Calculations on SnSiO4 (Cmmm) (+4.5% shear strain between [100] and [010]) with rigid-ion Morse (force field) yield a total energy per atom referenced to zero strain of 6.744 meV per atom and a shearing stress of 4.767 GPa.
With PET-OMAD-S (machine-learned potential), we obtain for Sn2GeSeTe2 (P-3m1) (-0.8% biaxial strain in the (0001) plane) a total energy per atom referenced to zero strain of 0.557 meV per atom and an average in-plane normal stress (+ tensile, − compressive) of -0.412 GPa.
Calculations on Sn₂GeSi (No. 25) (-0.5% [001] uniaxial strain) with DFT-PBE yield a total energy per atom referenced to zero strain of 0.142 meV per atom and a uniaxial tensile stress (negative in compression) of -0.301 GPa.
Calculations on cubic TiS₂ (biaxially strained by +1.5% in the (001) plane) with DFT-PBEsol yield a total energy per atom referenced to zero strain of 1.568 meV per atom and an average in-plane normal stress (+ tensile, − compressive) of 1.207 GPa.
With PET-MAD-S 1.6 (machine-learned potential), we obtain for LaLuAl₂O₆ (No. 155) ((0001)-plane biaxial strain: +2.4%, cell clamped out of plane) a total energy per atom referenced to zero strain of 18.18 meV per atom and an average in-plane normal stress (+ tensile, − compressive) of 11.10 GPa.
Calculations on Ge₂BiSb₃Te₈ (No. 8) (uniaxial [010] strain of +3%, laterally clamped) with DFT-r2SCAN yield a total energy per atom referenced to zero strain of 5.099 meV per atom.
Calculations on NiCuZn₂ (No. 47) (biaxially strained by -1.2% in the (010) plane) with PET-OMat-S (machine-learned potential) yield a total energy per atom referenced to zero strain of 0.554 meV per atom and an average in-plane normal stress (+ tensile, − compressive) of -0.700 GPa.
With rigid-ion Morse (force field), we obtain for Zr₂TiGeO₈ (No. 8) (biaxially strained by +1% in the (100) plane) a total energy per atom referenced to zero strain of 2.296 meV per atom and an average in-plane normal stress (+ tensile, − compressive) of 2.716 GPa.
Calculations on TaNbN₂ (No. 187) ((112̄0)-plane biaxial strain: +3%, cell clamped out of plane) with PET-MAD-S 1.6 (machine-learned potential) yield a total energy per atom referenced to zero strain of 33.11 meV per atom and an average in-plane normal stress (+ tensile, − compressive) of 16.25 GPa.
With DFT-PBEsol, we obtain for HfTiO4 (I-4m2) (-1.6% biaxial strain in the (001) plane) a total energy per atom referenced to zero strain of 5.787 meV per atom and an average in-plane normal stress (+ tensile, − compressive) of -4.517 GPa.
With PET-MAD-S 1.6 (machine-learned potential), we obtain for TiNb2MoN4 (P3m1) (+1% biaxial strain in the (11-20) plane) a total energy per atom referenced to zero strain of 3.618 meV per atom and an average in-plane normal stress (+ tensile, − compressive) of 5.543 GPa.
With MACE-MPA-0 (machine-learned potential), we obtain for ZrNiSi2 (Pmn21) (+1.6% biaxial strain in the (001) plane) a total energy per atom referenced to zero strain of 5.752 meV per atom and an average in-plane normal stress (+ tensile, − compressive) of 3.984 GPa.